Simulation summary

Task: estimate the ωB97X-D3(BJ) result for gaseous Ni(MeCp)F (name: fluoro(methylcyclopentadienyl)nickel).
Answer: shortest Ni–C bond length (central atom to ligand) 2.149 Å, center-to-ligand d_max(Ni–C) 2.165 Å, internuclear separation R(Ni–F) 1.766 Å and F-Ni-MeCp angle 174 degrees

Q: What does RPBE//r²SCAN+rVV10 give for the reaction O-H* + SiMe3Cl → O-SiMe3* + HCl (first ligand exchange) on α-cristobalite SiO2(101) surface with a single-silanol density of 4.9 nm⁻² (1.63 nm² cell) (remark: not checked against measurements)?
A: The E_ads of the unreacted molecule (negative = bound) is 0.11 eV, the E_rxn (separated products vs. separated reactants) is 0.24 eV, the ΔE_rxn from the separated reactants to the separated products, at the most favourable site found is 0.18 eV, the energy of the adsorbed products relative to the separated reactants, before desorption is 0.52 eV and the E_des of the gaseous product is -0.29 eV.

Task: estimate the r²SCAN with a full core hole result for an O atom (neighbours Ga at 1.83 Å (which has 4 O), Ga at 1.92 Å (4 O), In at 2.12 Å (5 O); 3.94 Å from the defect) at an O vacancy (charge +2; the missing O was bonded to 1 In and 2 Ga; nearest metals Ga at 1.7 Å, Ga at 1.8 Å, In at 2.1 Å, Ga at 3.0 Å and Ga at 3.2 Å) in amorphous InGaO_x (In/Ga = 1/1) (1 eV broadening, energy scale calibrated to ZnO's measured peak) (remark: not checked against measurements; a learned potential made the glass).
Answer: O K-edge absorption cross section at the 1st of 3 peaks 1.14 Mb, cross section at the 2nd of 3 maxima in the O K-edge NEXAFS 0.37 Mb and O K-edge XAS peak height (absolute cross section, 3rd of 3 peaks) 0.33 Mb

Q: What does r²SCAN give for a single interstitial Rh atom in a-Si3N4 (charge +3, Fermi level at mid-gap, mean over cells' lowest sites) (remark: not checked against measurements; a learned potential made the glass; charge or spin leaves the guest in some cells; the guest binds to a flaw of the glass in some cells)?
A: The E_sol (ref. bulk Rh) is 5.57 eV and the solution energy relative to a free Rh atom is 0.16 eV.

Task: estimate the r²SCAN result for an O atom (of a hydroxyl; neighbours Zn at 2.03 Å (which has 4 O), Zn at 2.05 Å (5 O), In at 2.26 Å (5 O); H at 0.979 Å; 0.98 Å from the defect) at interstitial H (charge +1; as a hydroxyl; nearest metals Zn at 2.3 Å, Zn at 2.4 Å, Zn at 2.4 Å, In at 2.5 Å and Ga at 3.0 Å) in amorphous In-Ga-Zn oxide (In:Ga:Zn = 4:2:3) (remark: such values missed their lab check; a learned potential made the glass).
Answer: ¹⁷O C_Q -5.24 MHz and quadrupolar asymmetry parameter η_Q 0.32

Q: What does scalar-relativistic MP2 give for an isolated Ga⁰–I⁰ atom pair (lowest electronic state found, relative to the separate atoms) (remark: not checked against measurements)?
A: The V(r = 2.2 Å) is -3.082 eV.

Task: estimate the RPBE//rev-vdW-DF2 result for BO on the silicon-terminated PtSi(011) surface, Miller index referred to axes b < a < c (remark: the same calculation in rev-vdW-DF2 missed its lab check).
Answer: formation energy E_f with respect to gaseous BH3, H2O and H2 -1.24 eV

Task: estimate the r²SCAN result for an O atom (bonded to 2 In and 1 Zn; 2.97 Å from the defect) at interstitial H (charge -1; as H on metal; nearest metals In at 1.9 Å, In at 2.1 Å, In at 3.6 Å, In at 3.7 Å and In at 3.8 Å) in amorphous In-Zn oxide (In:Zn = 2:1) (remark: not checked against measurements; a learned potential made the glass; usually not the lowest form at this charge; without the cell's charged background, about 0.2 eV higher per unit of positive charge; with the core hole its sign may differ).
Answer: initial-state O 1s binding energy relative to the average for oxygen in the defect-free film -0.02 eV and O 1s binding energy shift without final-state effects, relative to the same atom in the absence of the defect -0.13 eV

Q: What does rev-vdW-DF2//r²SCAN+rVV10 give for the reaction Ru(EtCp)2 → C14H17Ru* + H* (by C-H scission; Ru(EtCp)2 = bis(ethylcyclopentadienyl)ruthenium) at a full inhibitor layer of aniline (bound by aniline → C6H6N* + ½ H2; 2.0 per nm²), less one molecule per cell, on bare W(110) slab (1.48 nm² cell) (remark: not checked against measurements)?
A: The saddle-point energy relative to the isolated reactants is -2.57 eV, the activation barrier relative to the adsorbed state is 0.38 eV, the change in transition-state energy on inhibition, inhibited minus uninhibited, most favourable site on each surface is 0.89 eV and the reaction energy from the separated reactants to the adsorbed products is -3.47 eV.

Task: estimate the rev-vdW-DF2 result for the MoO(OH)/Mo(110) adsorption system (remark: this method missed its lab check).
Answer: E_form (ref. Mo(s), H2O(g), H2(g)) -1.83 eV

Q: What does RPBE ΔSCF on r²SCAN+rVV10 geometries give for a surface Ru atom (bonded to 9 Ru, and to Cl and Al of the adsorbate; level with the adsorbate-free surface's top heavy atom) beside intact adsorbed AlMe2Cl on Ru(0001) (clean surface) (coverage 0.99 per nm²) (remark: its lab check passed, but had no case like this; at best metastable, as a reacted form is lower)?
A: The Ru 3d5/2 BE (vs. E_F, one-point calibration to experiment) is 279.72 eV and the Ru 3d5/2 chemical shift referenced to the substrate's own Ru 3d5/2 line is -0.27 eV.

Q: What does LAK on r²SCAN geometries give for an O atom (neighbours Ga at 1.90 Å (which has 5 O), Ga at 1.91 Å (4 O), Ga at 1.92 Å (4 O); 2.31 Å from the defect) at interstitial H (charge 0; as H on metal; nearest metals Ga at 2.0 Å, Ga at 2.4 Å, Ga at 2.9 Å, Ga at 3.0 Å and Ga at 3.0 Å) in amorphous GaZnO_x (Ga/Zn = 5/1) (remark: a learned potential made the glass; this form is never the stable one in HSE06)?
A: The oxygen-17 isotropic hyperfine coupling (HFC) is -68.5 MHz, the smallest-magnitude ¹⁷O A-tensor principal component is -54.7 MHz, the ¹⁷O hyperfine coupling A_yy (intermediate-magnitude principal value) is -55.1 MHz and the principal ¹⁷O HFCC (largest in magnitude) is -95.7 MHz.